First-principles data

crystal, space group, functional, result
calcium lanthanum indium selenide Ca₂LaInSe₄, "P2/m, #10", PBEsol, VRH shear modulus G 23.33 GPa; Young's modulus (Voigt–Reuss–Hill average) 59.94 GPa; Poisson's ratio (Voigt–Reuss–Hill average) 0.285; longitudinal sound speed in the polycrystalline material 3.969 km/s; transverse acoustic velocity vT in polycrystalline form 2.177 km/s; ΘD (elastic) 239.7 K
Mg-Sc-Rh-Zn compound MgScRhZn, "F4̄3m, #216", MACE-MPA-0 (machine-learned potential), VRH shear modulus G 30.28 GPa; Young's modulus (Voigt–Reuss–Hill average) 81.11 GPa; single-crystal elastic constant C11 104.5 GPa; single-crystal elastic constant C12 73.99 GPa; single-crystal elastic constant C44 47.73 GPa; Poisson's ratio (Voigt–Reuss–Hill average) 0.339
Y5AuSe4, I4/m, SevenNet-l3i5 (machine-learned potential), VRH shear modulus G 22.45 GPa; Young's modulus (Voigt–Reuss–Hill average) 59.75 GPa; single-crystal elastic constant C11 122.3 GPa; single-crystal elastic constant C12 32.99 GPa; single-crystal elastic constant C13 15.92 GPa; single-crystal elastic constant C33 156.6 GPa
Ga2AsBi, I-42d, PET-OMat-S (machine-learned potential), VRH shear modulus G 27.65 GPa; Young's modulus (Voigt–Reuss–Hill average) 68.46 GPa; single-crystal elastic constant C11 69.46 GPa; single-crystal elastic constant C12 30.89 GPa; single-crystal elastic constant C13 30.90 GPa; single-crystal elastic constant C33 67.58 GPa
Na3TeF, Pm-3m, LDA, VRH shear modulus G 24.89 GPa; Young's modulus (Voigt–Reuss–Hill average) 61.16 GPa; single-crystal elastic constant C11 73.00 GPa; single-crystal elastic constant C12 19.86 GPa; single-crystal elastic constant C44 23.83 GPa; Poisson's ratio (Voigt–Reuss–Hill average) 0.229
titanium palladium nickel germanide TiPd₄Ni₃Ge₄, "P4̄2m, #111", MACE-MPA-0 (machine-learned potential), VRH shear modulus G 20.00 GPa; Young's modulus (Voigt–Reuss–Hill average) 57.13 GPa; single-crystal elastic constant C11 186.1 GPa; single-crystal elastic constant C12 88.91 GPa; single-crystal elastic constant C13 111.2 GPa; single-crystal elastic constant C33 215.4 GPa
ordered Zn₀.₈Cd₀.₂S₀.₈Se₀.₂, "I4̄, #82", SevenNet-0+D3(BJ) (machine-learned potential), VRH shear modulus G 24.60 GPa; Young's modulus (Voigt–Reuss–Hill average) 66.08 GPa; single-crystal elastic constant C11 96.97 GPa; single-crystal elastic constant C12 53.17 GPa; single-crystal elastic constant C13 60.50 GPa; single-crystal elastic constant C33 89.64 GPa
Ga₂Te₂S₃, "C2/m, #12", BEEF-vdW, VRH shear modulus G 8.89 GPa; Young's modulus (Voigt–Reuss–Hill average) 21.61 GPa; Poisson's ratio (Voigt–Reuss–Hill average) 0.216
cesium palladium selenide Cs₂PdSe₂, "Immm, #71", SevenNet-l3i5+D3(BJ) (machine-learned potential), VRH shear modulus G 10.38 GPa; Young's modulus (Voigt–Reuss–Hill average) 27.65 GPa; Poisson's ratio (Voigt–Reuss–Hill average) 0.331; longitudinal sound speed in the polycrystalline material 2.742 km/s; transverse acoustic velocity vT in polycrystalline form 1.377 km/s; ΘD (elastic) 144.6 K
chalcopyrite AgAlS₂, "I4̄2d, #122", MACE-MPA-0 (machine-learned potential), VRH shear modulus G 18.18 GPa; Young's modulus (Voigt–Reuss–Hill average) 49.47 GPa; single-crystal elastic constant C11 77.24 GPa; single-crystal elastic constant C12 55.15 GPa; single-crystal elastic constant C13 51.28 GPa; single-crystal elastic constant C33 65.80 GPa
ordered Cs₀.₅K₀.₂₅Rb₀.₂₅CaBi, "I4mm, #107", PET-OMat-S (machine-learned potential), VRH shear modulus G 7.66 GPa; Young's modulus (Voigt–Reuss–Hill average) 19.68 GPa; highest Γ-point phonon frequency of the simulation cell 200.4 cm^-1; excess enthalpy over a mechanical mixture of P4mm CsRbCa₂Bi₂ and P4mm CsKCa₂Bi₂ 0.183 meV per atom; Poisson's ratio (Voigt–Reuss–Hill average) 0.285; longitudinal sound speed in the polycrystalline material 2.440 km/s
Sc6S5, C2/m, PET-OMat-S (machine-learned potential), VRH shear modulus G 43.93 GPa; Young's modulus (Voigt–Reuss–Hill average) 112.5 GPa; Poisson's ratio (Voigt–Reuss–Hill average) 0.280; longitudinal sound speed in the polycrystalline material 6.459 km/s; transverse acoustic velocity vT in polycrystalline form 3.571 km/s; ΘD (elastic) 445.1 K